Calculated properties

According to r2SCAN, hexagonal Sr2PtAuP2 in P-6m2, no. 187 has an ε_1 at 633 nm of 4.4 and an imaginary part of the dielectric constant at a wavelength of 633 nm of 7.6. According to r2SCAN, orthorhombic La2Ni3Si5 in Ibam, no. 72 has an ε_1 at 633 nm of 4.0 and an imaginary part of the dielectric constant at a wavelength of 633 nm of 19. According to r2SCAN, orthorhombic Ho3Cu4Ge4 in Immm, no. 71 has an ε_1 at 633 nm of 6.3 and an imaginary part of the dielectric constant at a wavelength of 633 nm of 18. According to r²SCAN+rVV10, monoclinic PtAsS4 in C2/m, no. 12 has an ε_1 at 633 nm of 11 and an imaginary part of the dielectric constant at a wavelength of 633 nm of 3.4. At the r2SCAN level, HfV4W in F-43m shows an ε_1 at 633 nm of 6.5 and an imaginary part of the dielectric constant at a wavelength of 633 nm of 41. At the r2SCAN level, tetragonal Hf4Ag3Au in P4mm, no. 99 shows an ε_1 at 633 nm of 7.7 and an imaginary part of the dielectric constant at a wavelength of 633 nm of 21. At the r2SCAN level, KThCu2P2 in P-3m1 shows an ε_1 at 633 nm of 5.0 and an imaginary part of the dielectric constant at a wavelength of 633 nm of 8.7. At the r2SCAN level, tetragonal LaPd2Au4 in I4/mmm, no. 139 shows an ε_1 at 633 nm of -4.5 and an imaginary part of the dielectric constant at a wavelength of 633 nm of 15. According to r²SCAN+rVV10, trigonal PtRh2Te6 in P-31m, no. 162 has an ε_1 at 633 nm of -0.28 and an imaginary part of the dielectric constant at a wavelength of 633 nm of 22. At the r2SCAN level, tetragonal Zr2Ni2Sn in P4/mbm, no. 127 shows an ε_1 at 633 nm of 6.0 and an imaginary part of the dielectric constant at a wavelength of 633 nm of 24. At the r2SCAN level, tetragonal LaPd4In6 in I-42m, no. 121 shows an ε_1 at 633 nm of -2.9 and an imaginary part of the dielectric constant at a wavelength of 633 nm of 27. According to r2SCAN, rhombohedral Sc2Pd3In2 in R-3m, no. 166 has an ε_1 at 633 nm of -3.0 and an imaginary part of the dielectric constant at a wavelength of 633 nm of 19. According to r2SCAN, rhombohedral Sc2Pd4GaSn in R-3m, no. 166 has an ε_1 at 633 nm of -5.5 and an imaginary part of the dielectric constant at a wavelength of 633 nm of 8.4. According to r2SCAN, cubic Cu3SbS4 in P-43m, no. 215 has an ε_1 at 633 nm of 6.6 and an imaginary part of the dielectric constant at a wavelength of 633 nm of 5.6. According to r2SCAN, tetragonal Ti3Fe2 in P4/mmm, no. 123 has an ε_1 at 633 nm of 15 and an imaginary part of the dielectric constant at a wavelength of 633 nm of 32. According to r2SCAN, rhombohedral Sc4Rh2PdIn in R-3m, no. 166 has an ε_1 at 633 nm of -1.0 and an imaginary part of the dielectric constant at a wavelength of 633 nm of 6.7. At the r²SCAN+rVV10 level, tetragonal La5IrSe4 in I4/mmm, no. 139 shows an ε_1 at 633 nm of 3.1 and an imaginary part of the dielectric constant at a wavelength of 633 nm of 4.4. At the r2SCAN level, trigonal AgZnIn in P3m1, no. 156 shows an ε_1 at 633 nm of -21 and an imaginary part of the dielectric constant at a wavelength of 633 nm of 16. At the r2SCAN level, monoclinic Mg2PdSn2 in C2/m, no. 12 shows an ε_1 at 633 nm of 1.5 and an imaginary part of the dielectric constant at a wavelength of 633 nm of 23. At the r2SCAN level, tetragonal Ni12As5 in I4/m, no. 87 shows an ε_1 at 633 nm of -4.1 and an imaginary part of the dielectric constant at a wavelength of 633 nm of 16. At the r2SCAN level, hexagonal TiTa2B6 in P6/mmm, no. 191 shows an ε_1 at 633 nm of -10 and an imaginary part of the dielectric constant at a wavelength of 633 nm of 17. At the r2SCAN level, hexagonal Ba3In2Ga3 in P63/mmc, no. 194 shows an ε_1 at 633 nm of 5.8 and an imaginary part of the dielectric constant at a wavelength of 633 nm of 21. According to r2SCAN, cubic ScHf6N8 in Fm-3m, no. 225 has an ε_1 at 633 nm of -0.47 and an imaginary part of the dielectric constant at a wavelength of 633 nm of 2.9. According to r2SCAN, rhombohedral Sr2Pd6GaP in R-3m, no. 166 has an ε_1 at 633 nm of 0.90 and an imaginary part of the dielectric constant at a wavelength of 633 nm of 17. At the r2SCAN level, tetragonal Ni3Pt4Al in I4/mmm, no. 139 shows an ε_1 at 633 nm of -9.9 and an imaginary part of the dielectric constant at a wavelength of 633 nm of 24. According to r2SCAN, orthorhombic Nb2Ni2GeSi in Pmc21, no. 26 has an ε_1 at 633 nm of 6.4 and an imaginary part of the dielectric constant at a wavelength of 633 nm of 23. According to r2SCAN, tetragonal Y4TaN5 in I4, no. 79 has an ε_1 at 633 nm of -1.1 and an imaginary part of the dielectric constant at a wavelength of 633 nm of 1.5. According to r2SCAN, tetragonal Ca4MgAg in P4/mmm, no. 123 has an ε_1 at 633 nm of -9.6 and an imaginary part of the dielectric constant at a wavelength of 633 nm of 4.1. According to r2SCAN, Hf9Mo4B in P63/mmc has an ε_1 at 633 nm of 3.8 and an imaginary part of the dielectric constant at a wavelength of 633 nm of 27. At the r2SCAN level, monoclinic Pt2Ge5 in C2/c, no. 15 shows an ε_1 at 633 nm of 6.5 and an imaginary part of the dielectric constant at a wavelength of 633 nm of 33. At the r2SCAN level, tetragonal Ti4MnIr in P4/mmm, no. 123 shows an ε_1 at 633 nm of 5.4 and an imaginary part of the dielectric constant at a wavelength of 633 nm of 29. At the r2SCAN level, rhombohedral Ca3Mg7Ag2 in R-3m, no. 166 shows an ε_1 at 633 nm of -14 and an imaginary part of the dielectric constant at a wavelength of 633 nm of 5.5.